Computed values

Compound  Symmetry  Theory  ΔHf [eV per atom]
Ba3S2Se  P-3m1  LDA  -2.35
ZnSrBaSeO6  F-43m  MACE-MPA-0+D3(BJ) (machine-learned potential)  -2.01